First-principles data

[r2SCAN+U] tetragonal SrFeAlO4 in No. 82: mean atoms-in-molecules (AIM) basin volume for Sr = 18.2 Å3, mean atoms-in-molecules (AIM) basin volume for Fe = 9.4 Å3, mean atoms-in-molecules (AIM) basin volume for Al = 3.6 Å3, mean atoms-in-molecules (AIM) basin volume for O = 18.2 Å3
[r2SCAN+U] triclinic W2O2(PO4)(P2O7) in No. 2: mean atoms-in-molecules (AIM) basin volume for W = 9.6 Å3, mean atoms-in-molecules (AIM) basin volume for P = 2.8 Å3, mean atoms-in-molecules (AIM) basin volume for O = 16.1 Å3
[r2SCAN+rVV10] monoclinic BiTeSe4 in No. 10: mean atoms-in-molecules (AIM) basin volume for Bi = 22.6 Å3, mean atoms-in-molecules (AIM) basin volume for Te = 22.0 Å3, mean atoms-in-molecules (AIM) basin volume for Se = 30.3 Å3
[r2SCAN] V2MnGa in Immm: mean atoms-in-molecules (AIM) basin volume for V = 12.2 Å3, mean atoms-in-molecules (AIM) basin volume for Mn = 14.1 Å3, mean atoms-in-molecules (AIM) basin volume for Ga = 16.5 Å3
[r2SCAN+rVV10] monoclinic C11H13N3O3 in No. 4: mean atoms-in-molecules (AIM) basin volume for C = 10.0 Å3, mean atoms-in-molecules (AIM) basin volume for H = 4.3 Å3, mean atoms-in-molecules (AIM) basin volume for O = 18.6 Å3, mean atoms-in-molecules (AIM) basin volume for N = 15.5 Å3
[r2SCAN] tetragonal Pd9Cu2Zn in No. 123: mean atoms-in-molecules (AIM) basin volume for Pd = 15.3 Å3, mean atoms-in-molecules (AIM) basin volume for Cu = 11.2 Å3, mean atoms-in-molecules (AIM) basin volume for Zn = 11.0 Å3
[r2SCAN] LiCu3TiS4 in P-43m: mean atoms-in-molecules (AIM) basin volume for Li = 3.9 Å3, mean atoms-in-molecules (AIM) basin volume for Cu = 14.2 Å3, mean atoms-in-molecules (AIM) basin volume for Ti = 9.2 Å3, mean atoms-in-molecules (AIM) basin volume for S = 27.1 Å3
[r2SCAN] tetragonal Hf2Ni2InBi in No. 122: mean atoms-in-molecules (AIM) basin volume for Hf = 15.6 Å3, mean atoms-in-molecules (AIM) basin volume for Ni = 17.5 Å3, mean atoms-in-molecules (AIM) basin volume for In = 22.5 Å3, mean atoms-in-molecules (AIM) basin volume for Bi = 27.1 Å3
[r2SCAN] orthorhombic PrNiSi2 in No. 63: mean atoms-in-molecules (AIM) basin volume for Pr = 19.3 Å3, mean atoms-in-molecules (AIM) basin volume for Ni = 14.7 Å3, mean atoms-in-molecules (AIM) basin volume for Si = 17.9 Å3
[r2SCAN+rVV10] C18H13Br3N2O in P-1: mean atoms-in-molecules (AIM) basin volume for C = 9.6 Å3, mean atoms-in-molecules (AIM) basin volume for H = 6.4 Å3, mean atoms-in-molecules (AIM) basin volume for O = 18.2 Å3, mean atoms-in-molecules (AIM) basin volume for N = 13.2 Å3, mean atoms-in-molecules (AIM) basin volume for Br = 35.4 Å3
[r2SCAN+rVV10] Rb2Ce2MgS6 in C2/m: mean atoms-in-molecules (AIM) basin volume for Rb = 28.5 Å3, mean atoms-in-molecules (AIM) basin volume for Ce = 18.4 Å3, mean atoms-in-molecules (AIM) basin volume for Mg = 6.1 Å3, mean atoms-in-molecules (AIM) basin volume for S = 34.0 Å3
[r2SCAN] rhombohedral Zr2MoFe3 in No. 166: mean atoms-in-molecules (AIM) basin volume for Zr = 14.8 Å3, mean atoms-in-molecules (AIM) basin volume for Mo = 19.3 Å3, mean atoms-in-molecules (AIM) basin volume for Fe = 15.1 Å3